Simulation summary

r2SCAN gives Ag2CdSnTe4 (silver cadmium tin telluride) (Pc, #7) an average volume per atom of 34 Å³ per atom.